Calculated properties

* antiparallel bilayer of CdI2-type ZnCl2 on GaS midway between AbbA BaC and AbbA CbA stacking, sites lettered from the bottom, anions in capitals, strained to a common lattice: rev-vdW-DF2 (remark: not checked against measurements) energy with respect to the AbbA BaC stacking configuration 10.62 meV per unit cell, d_int (distance between the layers' facing atomic planes) 3.219 Å, Δφ (electrostatic potential in vacuum, above minus below) 68.0 mV
* bilayer of HfSSe (S-Hf-Se from the bottom) on GaSe with its upper layer shifted 5/12 of the cell's long diagonal from AbbA AcB stacking, sites lettered from the bottom, anions in capitals, strained to a common lattice, AbbA BaC is at 1/3: r2SCAN+rVV10 (remark: not checked against measurements) energy with respect to the AbbA BaC stacking configuration 5.75 meV per unit cell, d_int (distance between the layers' facing atomic planes) 3.272 Å, Δφ (electrostatic potential in vacuum, above minus below) -92.3 mV
* bilayer of ZrSSe (S-Zr-Se from the bottom) on GaSe midway between AbbA BaC and AbbA CbA stacking, sites lettered from the bottom, anions in capitals, strained to a common lattice: HSE06-D3(BJ) on r2SCAN+rVV10 geometries (remark: not checked against measurements; sensitive to the layer spacing, which this method didn't relax) energy with respect to the AbbA BaC stacking configuration 11.33 meV per unit cell